At the r2SCAN shifted to the HSE06 gap level, TcNa3O4 [No. 13] shows a refractive index in the long-wavelength limit of 2.21, a high-frequency dielectric constant ε_∞ of 4.88, an index of refraction at 589 nm of 2.03, a Δn(λ → ∞) of 0.329, a double refraction for 589 nm light of 0.585 and a photon energy at which the direct absorption coefficient reaches 1 μm⁻¹ of 1.62 eV.
At the r2SCAN+U shifted to the HSE06 gap level, CrIn2BiO6 [No. 146] shows a refractive index in the long-wavelength limit of 2.26, a high-frequency dielectric constant ε_∞ of 5.12, an index of refraction at 589 nm of 2.36, a Δn(λ → ∞) of 0.041, a double refraction for 589 nm light of 0.037 and a V_d of 16.
At the r2SCAN shifted to the HSE06 gap level, YbRbFr2F6 [No. 225] shows a refractive index in the long-wavelength limit of 1.42, a high-frequency dielectric constant ε_∞ of 2.03, an index of refraction at 589 nm of 1.43, a V_d of 150, a photon energy at which the direct absorption coefficient reaches 1 μm⁻¹ of 9.09 eV and a calculated energy difference ΔE (absorption onset minus band gap) of 2.31 eV.
According to r2SCAN+U shifted to the HSE06 gap, Fe2GeO5 [No. 63] has a refractive index in the long-wavelength limit of 2.08, a high-frequency dielectric constant ε_∞ of 4.34, an index of refraction at 589 nm of 2.16, a Δn(λ → ∞) of 0.040, a double refraction for 589 nm light of 0.054 and a V_d of 18.
At the r2SCAN+rVV10 shifted to the HSE06 gap level, C10H28N32O8 [No. 2] shows a refractive index in the long-wavelength limit of 1.78, a high-frequency dielectric constant ε_∞ of 3.17, an index of refraction at 589 nm of 1.83, a Δn(λ → ∞) of 0.452, a double refraction for 589 nm light of 0.514 and a V_d of 20.
According to r2SCAN+rVV10 shifted to the HSE06 gap, CuFrBr2 [No. 84] has a refractive index in the long-wavelength limit of 1.65, a high-frequency dielectric constant ε_∞ of 2.71, an index of refraction at 589 nm of 1.68, a Δn(λ → ∞) of 0.007, a double refraction for 589 nm light of 0.007 and a V_d of 26.
At the r2SCAN shifted to the HSE06 gap level, Ba8Al10O41B12 [No. 2] shows a refractive index in the long-wavelength limit of 1.64, a high-frequency dielectric constant ε_∞ of 2.70, an index of refraction at 589 nm of 1.66, a Δn(λ → ∞) of 0.042, a double refraction for 589 nm light of 0.044 and a V_d of 68.
According to r2SCAN+rVV10 shifted to the HSE06 gap, C11H13F3O7 [No. 4] has a refractive index in the long-wavelength limit of 1.52, a high-frequency dielectric constant ε_∞ of 2.31, an index of refraction at 589 nm of 1.53, a Δn(λ → ∞) of 0.084, a double refraction for 589 nm light of 0.088 and a V_d of 72.
According to r2SCAN shifted to the HSE06 gap, BaY2PtO5 [P4/mbm] has a refractive index in the long-wavelength limit of 2.19, a high-frequency dielectric constant ε_∞ of 4.79, an index of refraction at 589 nm of 2.25, a Δn(λ → ∞) of 0.050, a double refraction for 589 nm light of 0.060 and a V_d of 28.
At the r2SCAN shifted to the HSE06 gap level, VCu3Ba2S6 [No. 15] shows a refractive index in the long-wavelength limit of 2.76, a high-frequency dielectric constant ε_∞ of 7.62, an index of refraction at 589 nm of 3.21, a Δn(λ → ∞) of 0.222, a double refraction for 589 nm light of 0.357 and a photon energy at which the direct absorption coefficient reaches 1 μm⁻¹ of 1.72 eV.
According to r2SCAN+rVV10 shifted to the HSE06 gap, USbS4 [P2/m] has a refractive index in the long-wavelength limit of 2.93, a high-frequency dielectric constant ε_∞ of 8.60, an index of refraction at 589 nm of 3.35, a Δn(λ → ∞) of 0.681, a double refraction for 589 nm light of 1.023 and a photon energy at which the direct absorption coefficient reaches 1 μm⁻¹ of 1.79 eV.
At the r2SCAN+rVV10 shifted to the HSE06 gap level, ReOF4 [C2/c] shows a refractive index in the long-wavelength limit of 1.72, a high-frequency dielectric constant ε_∞ of 2.94, an index of refraction at 589 nm of 1.74, a Δn(λ → ∞) of 0.082, a double refraction for 589 nm light of 0.087 and a V_d of 36.
At the r2SCAN+U+rVV10 shifted to the HSE06 gap level, VNa6I8 [No. 225] shows a refractive index in the long-wavelength limit of 1.84, a high-frequency dielectric constant ε_∞ of 3.39, an index of refraction at 589 nm of 1.88, a V_d of 29, a photon energy at which the direct absorption coefficient reaches 1 μm⁻¹ of 4.86 eV and a calculated energy difference ΔE (absorption onset minus band gap) of 0.82 eV.
At the r2SCAN shifted to the HSE06 gap level, GaScCaS4 [No. 74] shows a refractive index in the long-wavelength limit of 2.45, a high-frequency dielectric constant ε_∞ of 5.98, an index of refraction at 589 nm of 2.59, a Δn(λ → ∞) of 0.042, a double refraction for 589 nm light of 0.059 and a photon energy at which the direct absorption coefficient reaches 1 μm⁻¹ of 2.58 eV.
According to r2SCAN+U shifted to the HSE06 gap, CoCd2BaF8 [No. 10] has a refractive index in the long-wavelength limit of 1.56, a high-frequency dielectric constant ε_∞ of 2.43, an index of refraction at 589 nm of 1.57, a Δn(λ → ∞) of 0.031, a double refraction for 589 nm light of 0.032 and a V_d of 58.
According to r2SCAN+rVV10 shifted to the HSE06 gap, GaDyTl2I6 [No. 146] has a refractive index in the long-wavelength limit of 2.25, a high-frequency dielectric constant ε_∞ of 5.04, an index of refraction at 589 nm of 2.39, a Δn(λ → ∞) of 0.068, a double refraction for 589 nm light of 0.084 and a V_d of 11.